Calculated properties

Compound & Space group & System & Functional & Remark & Result \\
\hline
SrCuTeO6 & P312 & neutral Li interstitial, 27-atom cell, from the pure elements & SevenNet-0 (machine-learned potential) & - & E_form -3.58 eV \\
α-Cu3V2O8 & P-1 & Ru substituting for Cu (5-fold site), 1 in 6 & r2SCAN+rVV10 & - & total spin moment per cell 5 Bohr magnetons; largest single-site spin moment (m_max) 0.901 Bohr magnetons \\
ordered Zr0.6Ti0.4N & I4/mmm & (001) slab, thickness t = 11.1 Å & HSE03 & - & calculated VBM–CBM gap 0.00 eV \\
Ni3 Se4 Te2 & C2/m & (010) slab, thickness t = 5.5 Å & DFT (PBEsol) & - & N(E) within ~0.2 eV of EF 0.612 states/eV per atom \\
TlCoCl3 & P63/mmc & neutral Co vacancy, 30-atom cell, from the pure elements & r2SCAN meta-GGA & doubtful: the run may have ended in a false, metastable or unconverged electronic or spin state & E_form 2.39 eV \\
Bi4 Ti1 & C2/c & Hf-for-Ti substitution (Hf_Ti), site fraction 1/6 & DFT (PBEsol) & - & N(E) within ~0.4 eV of EF 0.680 states/eV per atom \\
Fe2 La1 Si1 & R-3m & (11-20) slab, thickness t = 6.1 Å & r2SCAN meta-GGA & - & total magnetic moment per atom 1.18 μB/atom \\
Ga1 In4 P1 Sb4 & Cm & (010) slab, thickness t = 4.5 Å & PET-OMat-S+D3(BJ) (machine-learned potential) & - & surface formation energy 0.51 J/m^2 \\
C1 K1 N1 O1 & R3m & (11-20) slab, thickness t = 8.3 Å & HSE06 hybrid DFT & - & surface formation energy 0.17 J/m^2 \\
Y1 Zn1 Zr2 & P4mm & - & PET-OMat-S (machine-learned potential) & - & bulk modulus K 67 GPa \\
Ga3 In2 Ni1 Y3 & P-62m & - & DFT (PBEsol) & - & N(E) within ~0.2 eV of EF 0.408 states/eV per atom; G_Hill 44.47 GPa; E_VRH 112.0 GPa; single-crystal elastic constant C11 115.4 GPa; single-crystal elastic constant C12 57.61 GPa; single-crystal elastic constant C13 54.59 GPa \\
C2 Ga1 Mg1 V4 & P-6m2 & (11-20) slab, thickness t = 4.4 Å & DFT (PBEsol) & - & surface formation energy 2.66 J/m^2 \\